First-principles data

formula  case  theory  remark  average Si nearest-neighbor distance [Å]  Si off-centering distance [Å]  ⟨d_NN⟩ of the replaced atom in the pure host [Å]
Si-substituted AlSb (F-43m, 1.56% Si occupancy on the Al site, 2.7×10²⁰ cm⁻³)  ordered neutral dopants, undoped-host lattice (r2SCAN+rVV10), site sym. -43m  r²SCAN  not checked against measurements  2.661  0.00  2.667